Calculations on an extra Cu atom in amorphous Ta4N5 (relaxed from the largest voids, mean over sites) with RPBE on r2SCAN geometries (remark: the same calculation in r2SCAN missed its lab check; a learned potential made the glass; the glass settled further at some sites; an estimate, as the glass settled further at some sites; single hops understate the barrier to diffusion) yield a solution energy at the easiest hop's saddle against bulk Cu of 2.22 eV.

With DFT (r2SCAN), we obtain for Zn_i in amorphous Ni55W45 (relaxed from the largest voids, mean over sites) (remark: not checked against measurements; a learned potential made the glass; other atoms move most in some hops) a solution energy at the easiest hop's saddle against bulk Zn of 1.95 eV.

Calculations on In_i in amorphous TiN (relaxed from the largest voids, mean over sites) with DFT (r2SCAN) (remark: this method missed its lab check; a learned potential made the glass; the glass settled further at some sites; single hops understate the barrier to diffusion) yield a solution energy at the easiest hop's saddle against bulk In of 4.56 eV.

With DFT (r2SCAN), we obtain for La_i in amorphous TaN (relaxed from the largest voids, mean over sites) (remark: this method missed its lab check; a learned potential made the glass; other atoms move most in some hops; some hops end in hardly any well; an estimate, as the glass settled further at some sites; single hops understate the barrier to diffusion) a solution energy at the easiest hop's saddle against bulk La of 2.24 eV.

Calculations on Zr_i in amorphous W2C (relaxed from the largest voids, mean over sites) with PBEsol on r2SCAN geometries (remark: the same calculation in r2SCAN missed its lab check; a learned potential made the glass; a lower path may be missing; an estimate, as the glass settled further at some sites; other atoms move most in some hops; single hops understate the barrier to diffusion) yield a solution energy at the easiest hop's saddle against bulk Zr of 2.73 eV.